Calculated properties

Task: estimate the PBEsol result for the (001) surface of TiGe (Cmcm) (12.8 Å film).
Answer: work function φ 3.99 eV

Task: estimate the PBEsol result for the (110) facet of Co3Ga4Mn (P4/mmm) (film 9.9 angstroms in thickness).
Answer: surface energy σ 1.79 J m⁻²

Q: What does r2SCAN give for Si_{N} (site 1 of 7) in Al8N7P (Cm) (1/14 substitution)?
A: The cell parameter a is 21.63 Å, the b-axis length is 3.249 Å, the lattice constant c is 5.698 Å, the mean dopant–neighbour distance over the 4 closest atoms is 2.250 Å and the change in cell volume per atom is 4.955 %.

Task: estimate the LDA result for the (11-20) facet of VS (vanadium monosulfide) (P-6m2) (film 10.9 angstroms in thickness).
Answer: density of states N(E) averaged over approximately EF ± 0.2 eV 0.752 states/eV per atom, near-EF spin polarization 11.36 % and largest single-site spin moment (m_max) 1.828 Bohr magnetons

Task: estimate the r2SCAN result for a slab cut parallel to the (010) plane of Cu5Pd6Ta (~12 Å thick ({110} of the parent tetragonal lattice), outermost Cu replaced by Ni) (remark: doubtful).
Answer: work function φ 4.71 eV

Task: estimate the PBEsol result for the (100) facet of As2In3P (Imm2) (film 8.5 angstroms in thickness).
Answer: surface energy σ 0.57 J m⁻²

Task: estimate the PET-OMat-S (machine-learned potential) result for the (100) facet of CrFe2Rh (I4/mmm) (film 7.2 angstroms in thickness).
Answer: surface energy σ 2.42 J m⁻²

Q: What does HSE06 give for Au substituting for B in CuBS2 (I-42d) (1 in 8) (remark: doubtful)?
A: The total spin moment per cell is 0.001 Bohr magnetons.

Q: What does PBEsol give for CuHf4Zn (P4/mmm)?
A: The lowest Γ-point phonon frequency excluding acoustic modes (imaginary reported as negative) is 59.23 cm^-1.

Task: estimate the PBEsol+D3(BJ) result for Al3GaS4F4 (P3m1).
Answer: calculated bandgap energy 3.48 eV

Task: estimate the PBEsol+DMFT result for Sb2VZr6 (P31m).
Answer: largest persistent d-electron local moment in the paramagnet 0.283 Bohr magnetons and largest instantaneous d-electron local moment 1.926 Bohr magnetons

Task: estimate the WC result for the (110) surface of HoAu2In (Fm-3m) (4.9 Å film) (remark: doubtful: it includes the strain energy of another functional's geometry).
Answer: surface energy σ 1.22 J m⁻²

Q: What does RS-DDH give for Na_{Li} in LiNbO6Sr3 (R-3c) (1/4 substitution)?
A: The calculated largest eigenvalue gap in the neighborhood of the Fermi level is 5.547 eV and the calculated HOMO-LUMO energy gap ΔEHL is 5.547 eV.

Q: What does GAM give for ScCo2BSi (I4mm) (remark: doubtful: it includes the strain energy of another functional's geometry)?
A: The formation enthalpy is -0.47 eV/atom.

Task: estimate the PBEsol result for a slab cut parallel to the (001) plane of CaIn2Ni (~8 Å thick, outermost In replaced by Sn).
Answer: mean NN distance 2.624 Å, separation of the outermost nuclei along the surface normal 6.410 Å and minimum distance d_min from a substitution site to any atom in the rest of the slab 2.539 Å

Q: What does DD-r2SCANH give for V_{Ca}× in CaSiF6 (calcium fluorosilicate) (R-3) (simulation box of 32 atoms)?
A: The total spin moment per cell is 2 Bohr magnetons.